Task: estimate the r²SCAN-D4/SMD//B3LYP-D4 result for the aqueous reaction of water with the SiO<sub>2</sub> model cluster Si(OH)<sub>2</sub>F-OSi(OH)<sub>3</sub> that breaks the Si–O bond (associative mechanism, in pure water, 2 extra water molecules treated explicitly) (remark: this method missed its lab check; the change with temperature is unreliable).
Answer: log10 of the pseudo-first-order Eyring rate constant per bond in s⁻¹ at 80 °C in pure water 4.3 and log10 of the pseudo-first-order Eyring rate constant per bond in s⁻¹ at 160 °C in pure water 3.9

Q: What does PBE0-D3(BJ)/SMD//B3LYP-D4 give for the cleavage of the Ge-H bond of GeH(SiH<sub>3</sub>)<sub>2</sub>-H (a cluster model of SiGe) by HF with H<sub>3</sub>O⁺ in aqueous solution (direct mechanism with no adduct intermediate, 3 additional explicit waters, preformed etchant complex at 1 mol/L) (remark: this method missed its lab check; the change with temperature is unreliable; ωB97M-V's barriers for Ge and SiGe are far above those from measured etch rates)?
A: The log10 of the Eyring rate constant per bond (s⁻¹) at 80 °C and 1 M preassociated etchant is -8.5.

Q: What does ωB97M-V/SMD//B3LYP-D4 give for the Si-Si oxidation step for Si in HCl/H<sub>2</sub>O<sub>2</sub>/H2O solution (cluster model: SiH<sub>2</sub>(SiH<sub>3</sub>)-SiH<sub>3</sub>) (one-step oxidation mechanism, with 3 additional explicit waters, etchant as a preformed complex at 1 M) (remark: this method missed its lab check)?
A: The log10 of the Eyring rate constant per bond (s⁻¹) at 25 °C and 1 M preassociated etchant is -10.6.

Task: estimate the ωB97M-V/C-PCM//B3LYP-D4 result for the Si-Si oxidation step for Si in HF/H<sub>2</sub>O<sub>2</sub>/H2O solution (cluster model: SiF<sub>3</sub>-SiH<sub>3</sub>) (3 additional explicit water molecules, 1 M preassociated etchant, stepwise oxidation) (remark: this method missed its lab check; the change with temperature is unreliable).
Answer: log10 of the Eyring rate constant per bond (s⁻¹) at 80 °C and 1 M preassociated etchant 0.1

Task: estimate the r²SCAN-D4/SMD//B3LYP-D4 result for the aqueous cleavage of the Si-C bond of SiF3-CH=CH2 (a cluster model of a low-k film, as made or after a plasma) by HF (3 further explicit waters, etchant at 1 mol/L, associative path) (remark: this method missed its lab check; the change with temperature is unreliable).
Answer: per-bond log10 TST rate (rate in s⁻¹) for 1 M etchant at T = 80 °C -1.3

Q: What does ωB97M-V/C-PCM//B3LYP-D4 give for water-induced Ge–Ge bond scission in the GeH<sub>2</sub>(GeH<sub>3</sub>)-GeH<sub>3</sub> cluster model of germanium in aqueous solution (1 extra explicit H2O, pure water, direct path, no adduct) (remark: this method missed its lab check; the change with temperature is unreliable; a lower path may exist; ωB97M-V's barriers for Ge and SiGe are far above those from measured etch rates)?
A: The log10 of the pseudo-first-order Eyring rate constant per bond in s⁻¹ at 80 °C in pure water is -16.5 and the log10 of the pseudo-first-order Eyring rate constant per bond in s⁻¹ at 160 °C in pure water is -12.2.

Q: What does PBE0-D3(BJ)/SMD//B3LYP-D4 give for the Sn(OH)<sub>3</sub>–OIn(OH)<sub>2</sub>(H<sub>2</sub>O) model cluster of an In-, Ga-, Zn- or Sn-containing oxide (e.g. IGZO, ITO) undergoing Sn–O bond cleavage by HF<sub>2</sub>⁻ in water (plus 3 explicit H2O, etchant conc. 1 M, route beginning with attachment of the incoming group to the metal) (remark: this method missed its lab check; the change with temperature is unreliable; the metal has fewer neighbors than in many solids, so may react far more easily than its film; the metal may hold too few waters; ωB97M-V's barriers on metals are below measured ones; forms with a further bridge, which can be much lower, were left out)?
A: The per-bond log10 TST rate (rate in s⁻¹) for 1 M etchant at T = 80 °C is 4.0.

Task: estimate the PBE0-D3(BJ)/SMD//B3LYP-D4 result for the reaction of the F⁻ anion with Al(NH<sub>2</sub>)<sub>2</sub>(NH<sub>3</sub>)–NHAl(NH<sub>2</sub>)<sub>2</sub>(NH<sub>3</sub>) (model compound for AlN) that cleaves the Al–N linkage in water (plus 3 explicit H2O, etchant conc. 1 M, route beginning with attachment of the incoming group to the metal) (remark: this method missed its lab check; the change with temperature is unreliable; the metal has fewer neighbors than in many solids, so may react far more easily than its film; the metal may hold too few waters; ωB97M-V's barriers on metals are below measured ones; forms with a further bridge, which can be much lower, were left out).
Answer: per-bond log10 TST rate (rate in s⁻¹) for 1 M etchant at T = 80 °C 3.7

Task: estimate the ωB97M-V/C-PCM//B3LYP-D4 result for the water-only wet etch step on an oxidized Hf nitride surface (cluster Hf(OH)<sub>3</sub>-NHHf(OH)<sub>3</sub>, Hf-N bond hydrolyzed) (neat H₂O, hydrolytic route, 3 added explicit H₂O) (remark: this method missed its lab check; the change with temperature is unreliable; the metal has fewer neighbors than in many solids, so may react far more easily than its film; the metal may hold too few waters; ωB97M-V's barriers on metals are below measured ones; forms with a further bridge, which can be much lower, were left out).
Answer: log10 of the pseudo-first-order Eyring rate constant per bond in s⁻¹ at 80 °C in pure water 0.2 and log10 of the pseudo-first-order Eyring rate constant per bond in s⁻¹ at 160 °C in pure water 2.2

Task: estimate the r²SCAN-D4/SMD//B3LYP-D4 result for HF/HCl-mediated aqueous cleavage of the Si-O bond, borosilicate glass cluster model Si(OH)<sub>3</sub>-OB(OH)<sub>2</sub> (3 extra explicit H2O, [preassociated etchant] = 1 M, associative mechanism) (remark: this method missed its lab check; the change with temperature is unreliable).
Answer: log10 of the Eyring rate constant per bond (s⁻¹) at 80 °C and 1 M preassociated etchant 4.2

Q: What does r²SCAN-D4/SMD//B3LYP-D4 give for Si–O bond hydrolysis of Si(OH)F<sub>2</sub>-OH in water (associative mechanism, in pure water, 3 extra water molecules treated explicitly) (remark: this method missed its lab check; the change with temperature is unreliable)?
A: The log10 of the pseudo-first-order Eyring rate constant per bond in s⁻¹ at 80 °C in pure water is 8.0 and the log10 of the pseudo-first-order Eyring rate constant per bond in s⁻¹ at 160 °C in pure water is 7.5.

Task: estimate the LC-ωPBE-D3(BJ)/SMD//B3LYP-D4 result for the aqueous cleavage of the Ge-O bond of Ge(OGeH3)2(OH)-OGeH3 (a cluster model of GeO2) by HF2⁻ (3 further explicit waters, etchant at 1 mol/L, associative path) (remark: this method missed its lab check; the change with temperature is unreliable).
Answer: per-bond log10 TST rate (rate in s⁻¹) for 1 M etchant at T = 80 °C 4.6

Q: What does r²SCAN-D4/SMD//B3LYP-D4 give for the HO<sub>2</sub>⁻-mediated scission of Ti-N in Ti(OH)<sub>3</sub>-NH<sub>2</sub> (oxidised-surface cluster model of Ti nitride) in water, without breaking the O-O bond of HO<sub>2</sub>⁻ (plus 3 explicit H2O, etchant conc. 1 M, route beginning with attachment of the incoming group to the metal) (remark: this method missed its lab check; the change with temperature is unreliable; the metal has fewer neighbors than in many solids, so may react far more easily than its film; the metal may hold too few waters; ωB97M-V's barriers on metals are below measured ones)?
A: The per-bond log10 TST rate (rate in s⁻¹) for 1 M etchant at T = 80 °C is 10.4.

Q: What does ωB97M-V/SMD//B3LYP-D4 give for the aqueous cleavage of the Ge-H bond of GeF3-H by F⁻ (3 further explicit waters, etchant at 1 mol/L, associative path) (remark: this method missed its lab check; the change with temperature is unreliable; ωB97M-V's barriers for Ge and SiGe are far above those from measured etch rates)?
A: The per-bond log10 TST rate (rate in s⁻¹) for 1 M etchant at T = 80 °C is -1.9.

Q: What does LC-ωPBE-D3(BJ)/SMD//B3LYP-D4 give for the Si-N cleavage reaction in silicon nitride wet etching by aqueous H<sub>2</sub>F<sub>3</sub>⁻ (model cluster Si(NH<sub>2</sub>)<sub>2</sub>(OH)-N(SiH<sub>3</sub>)<sub>2</sub>) (explicit solvation by 3 further H2O, 1 mol dm⁻³ etchant, by an associative mechanism) (remark: this method missed its lab check; the change with temperature is unreliable; probably overstates the barrier, as another protonated group would leave first; ωB97M-V's Si-N barriers are far below those from measured etch rates)?
A: The per-bond log10 TST rate (rate in s⁻¹) for 1 M etchant at T = 80 °C is 1.2.

Q: What does LC-ωPBE-D3(BJ)/SMD//B3LYP-D4 give for the aqueous oxidation of the Si-H bond of Si(SiH3)(CH3)(OH)-H (a cluster model of silicon with carbon) by peracetic acid (explicit solvation by 3 extra waters, 1 molar etchant, oxidation in more than one elementary step) (remark: this method missed its lab check; the change with temperature is unreliable)?
A: The per-bond log10 TST rate (rate in s⁻¹) for 1 M etchant at T = 80 °C is -7.4.

Q: What does ωB97M-V/SMD//B3LYP-D4 give for H<sub>2</sub>SO<sub>4</sub> attack on a Si(OSiH<sub>3</sub>)<sub>2</sub>F-OSiH<sub>3</sub> cluster representing SiO<sub>2</sub> with Si–O bond rupture in aqueous medium (3 extra explicit H2O, [preassociated etchant] = 1 M, associative mechanism) (remark: this method missed its lab check; the change with temperature is unreliable)?
A: The log10 of the Eyring rate constant per bond (s⁻¹) at 80 °C and 1 M preassociated etchant is 0.3 and the log10 of the Eyring rate constant per bond (s⁻¹) at 160 °C and 1 M preassociated etchant is 0.6.

Task: estimate the LC-ωPBE-D3(BJ)/SMD//B3LYP-D4 result for the reaction of the F⁻ anion with GeH<sub>2</sub>(SiH<sub>3</sub>)–OH (model compound for SiGe) that cleaves the Ge–O linkage in water (explicit solvation by 3 further H2O, 1 mol dm⁻³ etchant, by an associative mechanism) (remark: this method missed its lab check; rough, as its top isn't a saddle).
Answer: per-bond log10 TST rate (rate in s⁻¹) for 1 M etchant at T = 25 °C -2.9

Q: What does LC-ωPBE-D3(BJ)/SMD//B3LYP-D4 give for Si–C bond cleavage in the SiC or SiCO cluster model SiF<sub>3</sub>-C(SiH<sub>3</sub>)<sub>3</sub> by HF in aqueous solution (explicit solvation by 3 further H2O, 1 mol dm⁻³ etchant, by an associative mechanism) (remark: this method missed its lab check; the change with temperature is unreliable)?
A: The per-bond log10 TST rate (rate in s⁻¹) for 1 M etchant at T = 80 °C is -9.6.

Q: What does DLPNO-CCSD(T)/CBS//B3LYP-D4 plus ωB97M-V/SMD solvation give for aqueous Si-O scission with OH⁻ as the etching species (Si(OSiH<sub>3</sub>)F<sub>2</sub>-OSiH<sub>3</sub> cluster for SiO<sub>2</sub>) (no further explicit waters, etchant at 1 mol/L, associative path) (remark: this method missed its lab check; the change with temperature is unreliable; with so few waters the barrier may be far off)?
A: The per-bond log10 TST rate (rate in s⁻¹) for 1 M etchant at T = 80 °C is 2.5.

Q: What does ωB97M-V/C-PCM//B3LYP-D4 give for the wet-etch step hydrolysing the Si-H bond of Si(GeH<sub>3</sub>)<sub>3</sub>-H (SiGe cluster model) with water and assisting NH<sub>3</sub> (explicit solvation by 3 further H2O, 1 mol dm⁻³ etchant, by an associative mechanism) (remark: this method missed its lab check; the change with temperature is unreliable)?
A: The per-bond log10 TST rate (rate in s⁻¹) for 1 M etchant at T = 80 °C is -4.7.

Task: estimate the PBE0-D3(BJ)/SMD//B3LYP-D4 result for the aqueous oxidation of the Si-Ge bond in SiH(GeH<sub>3</sub>)<sub>2</sub>-GeH<sub>3</sub>, a cluster model of SiGe, by peracetic acid with HF (one-step oxidation mechanism, with 3 additional explicit waters, etchant as a preformed complex at 1 M) (remark: this method missed its lab check; the change with temperature is unreliable; ωB97M-V's barriers for Ge and SiGe are far above those from measured etch rates).
Answer: log10 of the Eyring rate constant per bond (s⁻¹) at 80 °C and 1 M preassociated etchant -4.5

Q: What does LC-ωPBE-D3(BJ)/SMD//B3LYP-D4 give for aqueous-phase B–O bond breaking in the B(OH)F-OSi(OH)<sub>3</sub> borosilicate-glass cluster model by anionic HF<sub>2</sub>⁻ with NH<sub>4</sub>⁺ (3 extra explicit H2O, [preassociated etchant] = 1 M, associative mechanism) (remark: this method missed its lab check; the change with temperature is unreliable; rough, as its top isn't a saddle)?
A: The log10 of the Eyring rate constant per bond (s⁻¹) at 80 °C and 1 M preassociated etchant is 4.5.

Q: What does r²SCAN-D4/SMD//B3LYP-D4 give for NH<sub>3</sub> attack on a WO<sub>2</sub>(OH)-OWO<sub>2</sub>OH cluster representing WO<sub>3</sub> with W–O bond rupture in aqueous medium (plus 3 explicit H2O, etchant conc. 1 M, route beginning with attachment of the incoming group to the metal) (remark: this method missed its lab check; the change with temperature is unreliable; the metal has fewer neighbors than in many solids, so may react far more easily than its film; the metal may hold too few waters; ωB97M-V's barriers on metals are below measured ones; forms with a further bridge, which can be much lower, were left out)?
A: The per-bond log10 TST rate (rate in s⁻¹) for 1 M etchant at T = 80 °C is 3.7.

Q: What does ωB97M-V/C-PCM//B3LYP-D4 give for the aqueous cleavage of the Si-O bond of Si(OSiH3)2(OH)-OH (a cluster model of SiO2) by HF (3 further explicit waters, etchant at 1 mol/L, associative path) (remark: this method missed its lab check)?
A: The per-bond log10 TST rate (rate in s⁻¹) for 1 M etchant at T = 25 °C is 1.5.

Q: What does LC-ωPBE-D3(BJ)/SMD//B3LYP-D4 give for HF-facilitated water attack on cluster-modeled SiO<sub>2</sub> (SiF<sub>3</sub>-OSi(OH)<sub>3</sub>) with Si-O bond rupture in an aqueous medium (explicit solvation by 3 further H2O, 1 mol dm⁻³ etchant, by an associative mechanism) (remark: this method missed its lab check; the change with temperature is unreliable; another of the molecules may react from a side branch more easily)?
A: The per-bond log10 TST rate (rate in s⁻¹) for 1 M etchant at T = 80 °C is 5.1.

Task: estimate the DLPNO-CCSD(T)/CBS//B3LYP-D4 plus ωB97M-V/SMD solvation result for the aqueous oxidation of the Si-H bond of SiH3-H by ClO⁻ (3 further explicit waters, etchant at 1 mol/L, multistep oxidation) (remark: this method missed its lab check; the change with temperature is unreliable; only the oxidant's O transfer was searched, and its Cl transfer may be much faster).
Answer: per-bond log10 TST rate (rate in s⁻¹) for 1 M etchant at T = 80 °C -1.5

Q: What does r²SCAN-D4/SMD//B3LYP-D4 give for aqueous Y-O scission with HF<sub>2</sub>⁻ as the etching species (Y(OH)<sub>2</sub>(H<sub>2</sub>O)-OY(OH)<sub>2</sub>(H<sub>2</sub>O) cluster for Y<sub>2</sub>O<sub>3</sub>) (plus 3 explicit H2O, etchant conc. 1 M, route beginning with attachment of the incoming group to the metal) (remark: this method missed its lab check; the change with temperature is unreliable; the metal has fewer neighbors than in many solids, so may react far more easily than its film; the metal may hold too few waters; ωB97M-V's barriers on metals are below measured ones; forms with a further bridge, which can be much lower, were left out)?
A: The per-bond log10 TST rate (rate in s⁻¹) for 1 M etchant at T = 80 °C is 8.1.

Task: estimate the LC-ωPBE-D3(BJ)/SMD//B3LYP-D4 result for aqueous-phase Br<sub>2</sub> oxidation of the Si-H bond, with Si(OSiH<sub>3</sub>)<sub>3</sub>-H as a cluster model of the native oxide of silicon (etchant conc. 1 M, single-step oxidation, 3 added explicit H₂O) (remark: this method missed its lab check; the change with temperature is unreliable).
Answer: per-bond log10 TST rate (rate in s⁻¹) for 1 M etchant at T = 80 °C 1.6

Q: What does LC-ωPBE-D3(BJ)/SMD//B3LYP-D4 give for H<sub>3</sub>PO<sub>4</sub> attack on a Si(OH)<sub>2</sub>F-OSiH<sub>3</sub> cluster representing SiO<sub>2</sub> with Si–O bond rupture in aqueous medium (explicit solvation by 6 further H2O, 1 mol dm⁻³ etchant, by an associative mechanism) (remark: this method missed its lab check; the change with temperature is unreliable)?
A: The per-bond log10 TST rate (rate in s⁻¹) for 1 M etchant at T = 80 °C is 1.8 and the per-bond log10 TST rate (rate in s⁻¹) for 1 M etchant at T = 160 °C is 1.8.

Task: estimate the LC-ωPBE-D3(BJ)/SMD//B3LYP-D4 result for Si–O bond cleavage in Si(OSiH<sub>3</sub>)(OH)F-OSiH<sub>3</sub> (a cluster model of SiO<sub>2</sub>) by H<sub>3</sub>PO<sub>4</sub> together with H<sub>3</sub>O⁺ in aqueous solution (3 extra explicit H2O, [preassociated etchant] = 1 M, associative mechanism) (remark: this method missed its lab check; the change with temperature is unreliable).
Answer: log10 of the Eyring rate constant per bond (s⁻¹) at 80 °C and 1 M preassociated etchant 0.8 and log10 of the Eyring rate constant per bond (s⁻¹) at 160 °C and 1 M preassociated etchant 0.8

Task: estimate the r²SCAN-D4/SMD//B3LYP-D4 result for the aqueous cleavage of the Si-O bond of Si(SiH3)3-OH (a cluster model of silicon) by acid hydrolysis with H3O⁺ (explicit solvation by 3 further H2O, 1 mol dm⁻³ etchant, by an associative mechanism) (remark: this method missed its lab check; the change with temperature is unreliable; rough, as its top isn't a saddle; probably too high, as the hydronium must stay beside the bond).
Answer: per-bond log10 TST rate (rate in s⁻¹) for 1 M etchant at T = 80 °C -0.8 and per-bond log10 TST rate (rate in s⁻¹) for 1 M etchant at T = 160 °C -0.1